Computed values

## Cu(dmap)2 adsorbed on Al-terminated θ-CuAl2(001) precovered with 2.7 CH3CH(CH2)CH3 per nm², 1.83 nm² cell, dmap: 1-dimethylamino-2-propoxide
rev-vdW-DF2 results
remark: the surface itself rearranges; the layer rearranges into a higher form than its reference, and a lower one may exist; the search may have missed a lower arrangement of the layer
d_min(Cu–Al), adsorbate Cu to surface Al: 2.33 Å
d_min(O–Al), adsorbate O to surface Al: 1.82 Å
d_min(N–Al), adsorbate N to surface Al: 2.25 Å
longest C-C bond length in the adsorbate: 1.53 Å
maximum Cu-O bond length within the adsorbate: 2.22 Å
maximum C-O bond length within the adsorbate: 1.43 Å